Q: What does DFT-r2SCAN give for a neutral vacancy on the N sublattice (V_N) in K3H2GeNO3 (P-1) (40-atom cell, μ_i = μ_i(pure element))?
A: The E_form is 3.3 eV.

Q: What does DFT-PBEsol give for a neutral vacancy on the Li sublattice (V_Li) (4-fold site) in Li2Cd2PSb (R3m) (24-atom cell, μ_i = μ_i(pure element))?
A: The E_form is 1.4 eV.

Q: What does DFT-r2SCAN give for a neutral Au-on-Rh antisite (11-fold site) in Ti3Rh4Au (R-3m) (32-atom cell, from the pure elements)?
A: The E_form is 1.4 eV.

Task: estimate the PET-OMat-S (machine-learned potential) result for a neutral vacancy on the Bi sublattice (V_Bi) in SrBi2O6 (P-31m) (27-atom cell, μ_i = μ_i(pure element)).
Answer: E_form 8.2 eV

Task: estimate the SCAN+rVV10 result for a neutral S-on-W antisite (S_W) in a sheet of ordered W0.5Mo0.5S2 (24-atom cell, μ_i = μ_i(pure element)).
Answer: E_form 6.1 eV

Task: estimate the DFT-r2SCAN result for a neutral vacancy on the Al sublattice (V_Al) (site 4 of 4) in Rh2Ni5Al7 (P2/m) (28-atom cell, μ_i = μ_i(pure element)).
Answer: E_form 2.6 eV

Task: estimate the MS-B86bl result for a neutral Ru-on-Fe antisite in RuFeP4 (P2/m) (24-atom cell, from the pure elements) (remark: doubtful: it includes the strain energy of another functional's geometry).
Answer: E_form -0.2 eV

Q: What does MS0 give for a neutral vacancy on the K sublattice (V_K) (18-fold site) in K3Au3As2 (R-3m) (32-atom cell, μ_i = μ_i(pure element)) (remark: doubtful: it includes the strain energy of another functional's geometry)?
A: The E_form is 1.8 eV.

Task: estimate the DFT-PBEsol result for a neutral vanadium-on-Ta antisite in Ta2Nb2VN5 (P-6m2) (40-atom cell, μ_i = μ_i(pure element)).
Answer: E_form 0.2 eV

Q: What does optB88-vdW give for a neutral Ge vacancy in Ti2GeN (R-3m) (28-atom cell, from the pure elements) (remark: doubtful: it includes the strain energy of another functional's geometry)?
A: The E_form is 1.0 eV.

Q: What does DFT-HSE06 give for a neutral vacancy on the Y sublattice (V_Y) in Ca2YCu2 (P4/mbm) (30-atom cell, μ_i = μ_i(pure element)) (remark: doubtful: it includes the strain energy of another functional's geometry)?
A: The E_form is 0.8 eV.

Task: estimate the MACE-MPA-0 (machine-learned potential) result for the neutral N interstitial (N_i) in ordered Mn5Ge1.5Si1.5 (P-62m) (32-atom cell, μ_i = μ_i(pure element)).
Answer: E_form -0.6 eV

Task: estimate the SevenNet-l3i5 (machine-learned potential) result for a neutral vacancy on the Te sublattice (V_Te) (next to 3 Ge) in Ge2Bi2STe4 (R3m) (36-atom cell, μ_i = μ_i(pure element)) (remark: doubtful: it includes the strain energy of another functional's geometry).
Answer: E_form 1.4 eV

Task: estimate the rev-vdW-DF2 result for a neutral Se-on-Hg antisite (Se_Hg) (site 2 of 2) in ordered Hg0.4Zn0.6Se (Cm) (30-atom cell, μ_i = μ_i(pure element)) (remark: doubtful: it includes the strain energy of another functional's geometry).
Answer: E_form 1.3 eV

Q: What does TM give for a neutral vacancy on the As sublattice (V_As) (next to 4 In) in In4Ga2P3As3 (P-4m2) (24-atom cell, μ_i = μ_i(pure element)) (remark: doubtful: it includes the strain energy of another functional's geometry)?
A: The E_form is 2.5 eV.

Task: estimate the r2SCAN+rVV10 result for a neutral I-on-Pb antisite (I_Pb) in La2PbI2 (R-3m) (35-atom cell, μ_i = μ_i(pure element)) (remark: doubtful: it includes the strain energy of another functional's geometry).
Answer: E_form -1.1 eV